First-principles data

Compound & Space group & System & Theory & Remark & Result \\
\hline
monoclinic Sc$_5$Co$_2$ & C2/c, no. 15 & - & PBEsol & without LO-TO splitting & top optical phonon 251 cm⁻¹ \\
MnPtCuAl & - & (110)-oriented slab, about 11 Å thick, with Ga for the outermost Al & HISS & - & theoretical band gap 0.00 eV \\
tetragonal TiNb$_2$Mo$_5$ & I4/mmm, no. 139 & - & PET-MAD-S 1.6 (machine-learned potential) & - & energy of formation -0.09 eV per atom \\
trigonal ordered PtSe$_{1.5}$S$_{0.5}$ & P$\bar{3}$m1, no. 164 & - & HSE06+D3(BJ) & doubtful: it includes the strain energy of another functional's geometry & energy of mixing from PtS2 and PtSe2 in the P-3m1 structure 7.533 meV/atom \\